Computed values

r2SCAN predicts that cubic trichromium silicide (Cr₃Si) (space group Pm3̄n) (non-spin-polarized) has a G-modulus of 170 GPa and a modulus of elasticity in tension of 422 GPa. Experimentally, Cr3Si (Pm-3n) has a shear modulus of 137 GPa and a Young's modulus of 350 GPa. r2SCAN predicts that tetragonal Fe₄Co₃B₂ (iron cobalt boride) (space group P4/mmm) has a G-modulus of 101 GPa and a modulus of elasticity in tension of 261 GPa. r2SCAN gives monoclinic Mo₂Be₃B₂ (molybdenum beryllium boride) (space group C2/m) a G-modulus of 172 GPa and a modulus of elasticity in tension of 410 GPa. r2SCAN gives hexagonal Al3 C6 Ga1 Ta2 Ti2 V6 (space group P6̄m2) a G-modulus of 137 GPa and a modulus of elasticity in tension of 334 GPa. r2SCAN predicts that orthorhombic B1 Ba2 F1 N2 (space group Pnma) has a G-modulus of 16 GPa and a modulus of elasticity in tension of 44 GPa. r2SCAN gives tetragonal ScTi₂C₃ (scandium titanium carbide) (space group I4/mmm) a G-modulus of 145 GPa and a modulus of elasticity in tension of 356 GPa. r2SCAN predicts that beta-MgPd3 (space group Pm-3m) has a G-modulus of 41 GPa and a modulus of elasticity in tension of 113 GPa. r2SCAN predicts that tetragonal Ga2 Ge1 P4 Zn1 (space group I4̄) has a G-modulus of 57 GPa and a modulus of elasticity in tension of 139 GPa. r2SCAN gives NbO-type tungsten mononitride a G-modulus of 246 GPa and a modulus of elasticity in tension of 604 GPa. In the lab, WN (phase not stated) shows a Young's modulus of 390 GPa (single crystal). r2SCAN predicts that monoclinic Ca1 Ga1 Ge1 N3 (space group Cc) has a G-modulus of 75 GPa and a modulus of elasticity in tension of 195 GPa. r2SCAN gives orthorhombic ditungsten carbide a G-modulus of 176 GPa and a modulus of elasticity in tension of 453 GPa. In the lab, W2C (close-packed hexagonal, P63/mmc) shows a Young's modulus of 421 GPa. r2SCAN gives rhombohedral yttrium monoxide (YO) (space group R3̄m) a G-modulus of 52 GPa and a modulus of elasticity in tension of 136 GPa. r2SCAN predicts that tetragonal Ti₃P (titanium phosphide) (space group I4̄) has a G-modulus of 91 GPa and a modulus of elasticity in tension of 228 GPa. r2SCAN gives tetragonal Ge2 O7 Tl2 (space group P4₁2₁2) a G-modulus of 41 GPa and a modulus of elasticity in tension of 111 GPa. r2SCAN predicts that cubic intermetallic Ti₂ReCo (space group Fm3̄m) has a G-modulus of 104 GPa and a modulus of elasticity in tension of 265 GPa. r2SCAN predicts that D022 niobium trialuminide (space group I4/mmm) has a G-modulus of 115 GPa and a modulus of elasticity in tension of 269 GPa. r2SCAN predicts that Ti2Ta5V2Ge3C6 (space group P63/mmc) has a G-modulus of 118 GPa and a modulus of elasticity in tension of 301 GPa. LDA gives orthorhombic HoCoNi₂B₂ (holmium cobalt nickel boride) (space group Cmmm) a G-modulus of 133 GPa and a modulus of elasticity in tension of 335 GPa. r2SCAN gives monoclinic Zr₉O₁₀ (zirconium oxide) (space group C2) a G-modulus of 127 GPa and a modulus of elasticity in tension of 316 GPa. r2SCAN+rVV10 gives trigonal indium tellurate (In₂TeO₆) (space group P321) a G-modulus of 68 GPa and a modulus of elasticity in tension of 181 GPa. r2SCAN gives LaCuBeSi2S7 (space group P31) a G-modulus of 23 GPa and a modulus of elasticity in tension of 57 GPa. r2SCAN gives monoclinic Y₃Pa₄C₁₀ (yttrium protactinium carbide) (space group C2/m) a G-modulus of 70 GPa and a modulus of elasticity in tension of 183 GPa. r2SCAN predicts that orthorhombic Hf₃Ta₅C₄ (hafnium tantalum carbide) (space group Pmc2₁) has a G-modulus of 131 GPa and a modulus of elasticity in tension of 330 GPa. r2SCAN gives tetragonal As4 Be1 Ge2 Zn1 (space group I4̄) a G-modulus of 51 GPa and a modulus of elasticity in tension of 123 GPa.